Computed values

tetragonal Mg<sub>2</sub>YPt<sub>2</sub> in I4/mmm, No. 139 was studied in PET-OMat-S (machine-learned potential), where its Voigt–Reuss–Hill shear modulus equals 21.35 GPa, its Young's modulus E in the Hill approximation equals 59.39 GPa, its elastic modulus C<sub>11</sub> equals 106.8 GPa, its elastic modulus C<sub>12</sub> equals 80.30 GPa, its elastic modulus C<sub>13</sub> equals 71.16 GPa and its elastic modulus C<sub>33</sub> equals 167.2 GPa.

Within r2SCAN meta-GGA, hexagonal Y<sub>3</sub>RhGa<sub>3</sub>Si<sub>2</sub> in P-62m, No. 189 is found to have a room-temperature resistivity of 35.9 μΩ-cm.

Within GGA-PBEsol, Ca2In4Si3Ge in Cm is found to have a ρ of 4.852 g/cm³, an average nearest-neighbor distance of 2.737 Å, a cell length a of 16.16 Å, a cell parameter along the b axis of 4.400 Å, a cell length c of 7.588 Å and an angle between the a and c axes of the conventional cell of 118.0 deg.

Within r²SCAN+D3(BJ), Au2Al2SeS3 in Pm is found to have an electron band mass of 0.40 m_0.

Within GGA-PBEsol, monoclinic SrCaY2Au4Zn4 in C2/m is found to have a mean Sr–neighbor distance (14 nearest neighbors) of 3.389 Å and a mean Ca–neighbor distance (14 nearest neighbors) of 3.365 Å.

Within PET-OMat-S (machine-learned potential), Mg3La3Cu2AuZn3 in Imm2 is found to have a transverse sound velocity v<sub>t</sub> of the polycrystalline aggregate of 1.561 km/s and a Debye temperature from elastic wave velocities of 187.8 K.

Within GGA-PBEsol, Zn5S2Se3 in Imm2 (+1.2% uniaxial strain along [010]) is found to have a lowest Γ-point phonon frequency excluding acoustic modes (imaginary reported as negative) of 55.77 cm^-1, an orientationally averaged electronic relative permittivity ε<sub>r</sub>,∞ of 6.885 and a mean long-wavelength refractive index of 2.624.

Within PET-OMAD-S (machine-learned potential), tetragonal MgPtSi in P4/nmm, No. 129 (remark: without LO-TO splitting) is found to have a top zone-centre optical mode of 363 cm^-1.

rhombohedral vanadium aluminum carbide in R3m, No. 160 was studied in GGA-PBEsol, where its K<sub>0</sub> equals 183 GPa. In experiments on V2AlC (P63/mmc), the bulk modulus is 152 GPa (sound velocities).

monoclinic NbSb<sub>4</sub> in C2/c, No. 15 was studied in GGA-PBEsol, where its lowest Γ-point phonon frequency excluding acoustic modes (imaginary reported as negative) equals 48.90 cm^-1.

Within HSE03, NaLi2GaI4 in I4/mmm is found to have a calculated electronic band gap of 2.19 eV.

Within HISS, tetragonal CaFeRuGe<sub>2</sub> in I-4m2, No. 119 is found to have an electronic DOS in a window of about ±0.2 eV centered on the Fermi energy of 0.245 states/eV per atom, a spin polarisation near the Fermi level of 19.86 % and a highest spin magnetic moment among all atomic sites of 3.043 Bohr magnetons.

Within PET-OMat-S (machine-learned potential), tetragonal LaBiO<sub>2</sub>Te in I4mm, No. 107 (in the unit cell of LaYO<sub>2</sub>Te) (remark: without LO-TO splitting) is found to have a top zone-centre optical mode of 400 cm^-1.

Within HSE06 hybrid DFT, tetragonal SnHg<sub>2</sub>ZnS<sub>4</sub> in I-42m, No. 121 (remark: without LO-TO splitting) is found to have a top zone-centre optical mode of 294 cm^-1.

trigonal NaLiTa<sub>2</sub>S<sub>4</sub> in P-3m1, No. 164 ((0001)-plane biaxial strain: -0.5%) was studied in LDA+SOC, where its lowest Γ-point phonon frequency excluding acoustic modes (imaginary reported as negative) equals 47.54 cm^-1.

Within r2SCAN meta-GGA, tetragonal CdZn<sub>8</sub> in I4/mmm, No. 139 is found to have a lowest Γ-point phonon frequency excluding acoustic modes (imaginary reported as negative) of 55.60 cm^-1.

Within DFT-LDA, rhombohedral Sc<sub>2</sub>C<sub>3</sub>N<sub>6</sub> in R-3c, No. 167 is found to have an average volume per atom of 13.0 A^3/atom.

tetragonal ordered Mo<sub>0.5</sub>W<sub>1.5</sub>Nb in P4/mmm, No. 123 was studied in r2SCAN meta-GGA, where its electronic DOS in a window of about ±0.4 eV centered on the Fermi energy equals 0.487 states/eV per atom and its maximum zone-centre phonon frequency ω<sub>max</sub> of the modelled cell equals 263.2 cm^-1.

trigonal MgAu<sub>2</sub>ZnGa in P3m1, No. 156 was studied in GGA-PBEsol, where its cell length a equals 4.503 Å, its cell length c equals 5.134 Å, its ρ equals 10.19 g/cm³ and its average nearest-neighbor distance equals 2.549 Å.

Within PBEsol0, trigonal BaRaPd<sub>2</sub>O<sub>6</sub> in P3m1, No. 156 is found to have a calculated electronic band gap of 4.08 eV.

trigonal CaAl<sub>2</sub>Ge<sub>2</sub>O<sub>8</sub> in P-3, No. 147 was studied in r2SCAN meta-GGA, where its ρ equals 3.431 g/cm³, its average nearest-neighbor distance equals 1.783 Å, its cell length a equals 5.233 Å, its cell length c equals 7.495 Å and its mean Ge–neighbor distance (4 nearest neighbors) equals 1.747 Å.

tetragonal LaTaSi in P4/nmm, No. 129 (in the unit cell of LaZrSi) was studied in HSE06 hybrid DFT, where its calculated electronic band gap equals 0.00 eV.

ZnMoN2 in P63/mmc was studied in GGA-PBEsol, where its K<sub>0</sub> equals 276 GPa.

Within GGA-PBEsol, cubic LiHfRhSn in F-43m, No. 216 is found to have an average volume per atom of 16.2 A^3/atom.

Ga3P2As in P3m1 (-0.75% biaxial strain in the (0001) plane) was studied in GW (G0W0@PBE), where its calculated direct gap E<sub>g</sub>,dir equals 1.872 eV.

Within r2SCAN meta-GGA, cubic LiRbTe in F-43m, No. 216 is found to have a calculated direct gap E<sub>g</sub>,dir of 2.599 eV.

Within DFT-LDA, cubic perovskite CsMgCl3 in Pm-3m is found to have a lowest Γ-point phonon frequency excluding acoustic modes (imaginary reported as negative) of 87.33 cm^-1.

Within HSE06 hybrid DFT, tetragonal MgAg<sub>2</sub>GeS<sub>4</sub> in I-42m, No. 121 is found to have a calculated electronic band gap of 2.02 eV.

Within HSE06 hybrid DFT, tetragonal LiCuHgSiS<sub>4</sub> in I-4, No. 82 is found to have an electron band mass of 0.25 m_0.

Within r2SCAN meta-GGA, Zr2Ti3VO2 in Imm2 (remark: without LO-TO splitting) is found to have a top zone-centre optical mode of 527 cm^-1.

Within GGA-PBEsol, orthorhombic Ru<sub>2</sub>CuAl<sub>3</sub> in Cmmm, No. 65 (under 7.5 GPa) is found to have a lowest Γ-point phonon frequency excluding acoustic modes (imaginary reported as negative) of 142.8 cm^-1.

Within PET-OMat-S (machine-learned potential), orthorhombic Mg<sub>3</sub>Rh<sub>2</sub>Ir in Cmmm, No. 65 is found to have a lowest Γ-point phonon frequency excluding acoustic modes (imaginary reported as negative) of 36.81 cm^-1.